[SevenNet-l3i5 (machine-learned potential)] TaAl₂AsO₈ in Cmmm: lowest ω_opt(Γ) (< 0 if imaginary) = 88.49 cm⁻¹
[MACE-MPA-0 (machine-learned potential)] SnHfSe₄ in Cmmm: average volume per atom = 27.1 Å^3/atom
[r²SCAN+D3(BJ)] InSbS3 in C2/m, +1% biaxial strain in the (100) plane: average volume per atom = 24.6 Å^3/atom
[PET-OMAD-S+D3(BJ) (machine-learned potential)] ordered InP₀.₈Sb₀.₂ in Cm: average volume per atom = 26.2 Å^3/atom